## a single Hf adatom at a close-packed step of Rh(100)
RPBE results
remark: the same calculation in r2SCAN+rVV10 missed its lab check on metal adatoms
energy change on adsorbing a free atom at the step's foot (negative if bound): -7.970 eV

## single Bi adatom at an A step (with a square microfacet) of Al(111)
r²SCAN+rVV10 results
remark: this method missed its lab check on metal adatoms
energy change on adsorbing a free atom at the step's foot (negative if bound): -3.222 eV

## a single Hf adatom at an A step (with a square microfacet) of Cu(111)
RPBE results
remark: the same calculation in r2SCAN+rVV10 missed its lab check on metal adatoms; the adatom is metastable, as it's lower once it enters or rearranges the surface
energy change on adsorbing a free atom at the step's foot (negative if bound): -4.693 eV

## a single Cr adatom at an A step (with a square microfacet) of Ag(111)
r²SCAN+rVV10 results
remark: this method missed its lab check on metal adatoms
energy change on adsorbing a free atom at the step's foot (negative if bound): -2.517 eV

## single Au adatom at an A step (with a square microfacet) of Ir(111)
r²SCAN+rVV10 results
remark: this method missed its lab check on metal adatoms
energy change on adsorbing a free atom at the step's foot (negative if bound): -4.330 eV

## a single Ti adatom at an A step (with a square microfacet) of Pt(111)
RPBE results
remark: the same calculation in r2SCAN+rVV10 missed its lab check on metal adatoms
energy change on adsorbing a free atom at the step's foot (negative if bound): -7.253 eV